First-principles data

crystal	symmetry	functional	result
NiCeSi	I4₁md	r2SCAN	G 30.4 GPa; Young's modulus (Y) 82.5 GPa; Poisson's ratio σ 0.36; density 6.65 g/cm³; bulk modulus (K) 94.5 GPa; universal anisotropy factor AU 0.23
C₁₂H₁₄Br₂CdN₂	P2₁/c	r2SCAN+rVV10 shifted to the HSE06 gap	refractive index n (λ → ∞) 1.79; electronic part of the relative permittivity (εel) 3.21; optical constant n at 589 nm 1.83; double refraction at long wavelengths 0.242; Δn at 589 nm 0.267; Abbe number 28